monoclinic Ag3 Al5 in Cm, (0 1 0) surface, 5.8 Å thick film by EAM (force field) -> surface energy 1.09 J/m2
trigonal Sn1 Te2 in P$\bar{3}$m1, (11$\bar{2}$0) surface, 10.7 Å thick film by DFT-PBEsol -> surface energy 0.40 J/m2
MnRhAs in P63mc, (11-20) surface, 8.1 Å film by PET-OMat-S (machine-learned potential) -> surface energy 1.09 J/m2
orthorhombic Al2 Mo1 Ti1 in Imm2, (0 1 0) surface, 10.5 Å thick film by DFT-PBEsol -> surface energy 2.02 J/m2
monoclinic As1 Ru1 Se1 in P2$_1$/c, (0 0 1) surface, 11.3 Å thick film by DFT (LDA) (remark: doubtful: it includes the strain energy of another functional's geometry) -> surface energy 1.20 J/m2
monoclinic Br1 Cs1 Hg1 I2 in P2$_1$/m, (1 0 0) surface, 7.8 Å thick film by DFT-PBEsol -> surface energy 0.06 J/m2
chalcopyrite CdSnSb$_2$, (1 1 0) surface, 9.2 Å thick film by DFT (LDA) (remark: doubtful: it includes the strain energy of another functional's geometry) -> surface energy 0.59 J/m2
hexagonal ordered Hf$_{0.5}$Ti$_{0.5}$N in P6$_3$/mmc, (11$\bar{2}$0) surface, 7.7 Å thick film by r2SCAN+SOC (remark: doubtful: it includes the strain energy of another functional's geometry) -> surface energy 2.77 J/m2
monoclinic S2 Sn1 Sr1 in P2$_1$/m, (0 1 0) surface, 8.3 Å thick film by DFT-r2SCAN (remark: doubtful: it includes the strain energy of another functional's geometry) -> surface energy 0.40 J/m2
orthorhombic Na2 Pt1 S2 in Immm, (0 1 0) surface, 9.9 Å thick film by DFT-HSE06 (remark: doubtful: it includes the strain energy of another functional's geometry) -> surface energy 0.53 J/m2
tetragonal Ag1 Pd2 Sr2 in P4/mbm, (1 0 0) surface, 14.8 Å thick film by DFT-HSE06 (remark: doubtful: it includes the strain energy of another functional's geometry) -> surface energy 0.67 J/m2
Sc2SbTe in P4/mmm, (110) surface, 8.7 Å film by BEEF-vdW (remark: doubtful: it includes the strain energy of another functional's geometry) -> surface energy 0.46 J/m2
orthorhombic Mn1 Mo5 Nb6 in Immm, (0 0 1) surface, 6.7 Å thick film by WC (remark: doubtful: it includes the strain energy of another functional's geometry) -> surface energy 3.08 J/m2
monoclinic Al2 As4 Ga3 P1 in Cm, (0 1 0) surface, 6.0 Å thick film by r2SCAN+D3(BJ)-ATM -> surface energy 0.98 J/m2
rhombohedral Be2 Se5 Zn3 in R3m, (11$\bar{2}$0) surface, 3.8 Å thick film by DFT-r2SCAN -> surface energy 0.31 J/m2
trigonal Mg3 Pt2 Rh1 in P$\bar{3}$m1, (10$\bar{1}$0) surface, 3.8 Å thick film by DFT-HSE06 (remark: doubtful: it includes the strain energy of another functional's geometry) -> surface energy 1.79 J/m2
monoclinic Sc1 Se2 in C2/m, (0 0 1) surface, 10.4 Å thick film by DFT-PBEsol -> surface energy 0.33 J/m2
tetragonal Ag2 Ga1 Ge1 Sr1 in I4mm, (1 0 0) surface, 4.5 Å thick film by DFT-HSE06 (remark: doubtful: it includes the strain energy of another functional's geometry) -> surface energy 0.84 J/m2
hexagonal Ni2 Sn3 in P6$_3$/mmc, (0001) surface, 18.5 Å thick film by DFT-PBEsol -> surface energy 0.96 J/m2
Rh2Pd7 in P-31m, (10-10) surface, 16.3 Å film by optPBE-vdW (remark: doubtful: it includes the strain energy of another functional's geometry) -> surface energy 1.93 J/m2
Au5Ag2 in C2/c, (001) surface, 3.7 Å film by PET-MAD-S 1.6 (machine-learned potential) -> surface energy 1.01 J/m2
tetragonal C2 Si1 Ti1 in P$\bar{4}$m2, (1 0 0) surface, 4.8 Å thick film by DFT-r2SCAN -> surface energy 2.24 J/m2
orthorhombic As1 C1 Cr3 in Cmcm, (1 1 0) surface, 5.6 Å thick film by DFT-r2SCAN (remark: not the ground state; doubtful) -> surface energy 1.36 J/m2
Ca3Pd2In3Ge in P-62m, (10-10) surface, 6.6 Å film by DFT-PBEsol -> surface energy 0.97 J/m2